Calculated properties

## monoclinic ZrO2
BEEF-vdW results
heat of formation: -3.44 eV/atom
experimental value: formation enthalpy -261.5 kcal/mol (monoclinic, 298 K)

## pyrochlore Hf2La2O7
rev-vdW-DF2 results
remark: without LO-TO splitting
highest-frequency Γ mode without LO–TO splitting: 749 cm^-1
experimental value: highest zone-centre phonon 755 cm⁻¹ (pyrochlore, powder, highest Raman-active mode, F2g, Raman spectroscopy)